Within PET-OMat-S (machine-learned potential), ReRb3H6 (#225) is found to have a mean atomic volume of 18.1 Å^3/atom.
Within PBEsol+SOC, Ni3SbI3 (Pm) is found to have a D(E) averaged from about 0.2 eV below to about 0.2 eV above E_F of 0.964 states/eV per atom.
Within LDA, Co3Mn8Nb (#156) is found to have a D(E) averaged from about 0.4 eV below to about 0.4 eV above E_F of 1.390 states/eV per atom, a DOS spin polarization near E_F of 4.71 % and a largest atomic spin magnetic moment of 1.051 Bohr magnetons.
HfPd4Al3 (R-3m) was studied in LDA (remark: doubtful: it includes the strain energy of another functional's geometry), where its E_f equals -0.83 eV per atom.
MgPbSnS3 (P3m1) was studied in BEEF-vdW, where its mean atomic volume equals 23.8 Å^3/atom.
Within SevenNet-l3i5 (machine-learned potential), In2YRbI6 (#146) (remark: doubtful: it relaxed to a cell whose proportions differ from the given one's by over 8%) is found to have a mean atomic volume of 55.5 Å^3/atom.
Ba2AgIn4Al3 (P-4m2) was studied in LDA, where its mean atomic volume equals 24.9 Å^3/atom.
Within BLYP, CuNb4 (#69) is found to have a D(E) averaged from about 0.2 eV below to about 0.2 eV above E_F of 0.892 states/eV per atom.